First-principles data

| Formula | System | Functional | Remark | Result |
|---|---|---|---|---|
| bare ruthenium(0001) | reaction [C2H4S2]H* + Ru(EtCp)2 → [C2H4S2]Ru(EtCp)* + EtCpH (Ru(EtCp)2 = bis(ethylcyclopentadienyl)ruthenium) at a full inhibitor layer of 1,2-ethanedithiol (bound by ethanedithiol → C2H5S2* + ½ H2; 3.2 per nm²), slab cell with a surface area of 1.57 nm² | r2SCAN+rVV10 | not checked against measurements | apparent activation energy relative to the separated reactants 1.41 eV; reaction barrier from the adsorbed state 2.21 eV; energy change of reaction from isolated reactants to adsorbed products 0.66 eV |
| a-SiO₂ (4.1 OH/nm²) | reaction O-H* + MoF6 → O-MoF5* + HF at a full inhibitor layer of bis(dimethylamino)dimethylsilane (bound by SiMe2(NMe2)2 + H* → SiC4H12N* + C2H7N; 2.1 per nm²), slab cell with a surface area of 1.45 nm² | r2SCAN+rVV10 | not checked against measurements; one patch of a glass that a learned potential made; the slab has a lower form | apparent activation energy relative to the separated reactants 0.55 eV; reaction barrier from the adsorbed state 1.19 eV; energy change of reaction from isolated reactants to adsorbed products 0.34 eV; energy of the separated products relative to the separated reactants 0.21 eV |
| β-Si₃N₄(0001) with a mixed termination of 6.0 OH nm⁻² and 6.0 NH nm⁻² | etch step (*N)SiF3 + HF(g) + NH3(g) → *NH + NH3(g) + SiF4(g) (HF breaking the last Si-N back bond, with NH3 as the proton's relay; once the site has reacted with 2 HF), 1.50 nm² slab model | RPBE//r2SCAN+rVV10 | r2SCAN+rVV10 missed its lab check on barriers; the surface is metastable, as it has a lower form | ETS (relative to separated reactants) 0.79 eV; reverse activation barrier measured from an intermediate state 1.53 eV; overall activation energy (maximum energy rise from any state to any later state, desorption included) 1.57 eV |